DFT results

| Crystal | Space group | System | Method | Result | experiment |
|---|---|---|---|---|---|
| berlinite AlPO4 | - | biaxially strained by +1% in the (0001) plane | PBE | total energy per atom referenced to zero strain 0.391 meV atom⁻¹; mean in-plane stress (negative in compression) 0.644 GPa | - |
| GaSc5N6 | P-6m2 | - | PBEsol | calculated Eg (direct) 1.511 eV | - |
| tetragonal PdO | P42/mmc | - | PBE0 | calculated band gap 1.67 eV | band gap = 1.0 eV |
| Fe3CoB4 | Pm | uniaxial [010] strain of -2.4% | PBEsol | lattice parameter a 3.954 Å; unit cell dimension b 2.892 Å; unit-cell parameter c 5.345 Å; volumetric mass density 7.327 g cm⁻³; average nearest-neighbor distance 1.938 Å; smallest first-neighbour distance of boron 1.777 Å | - |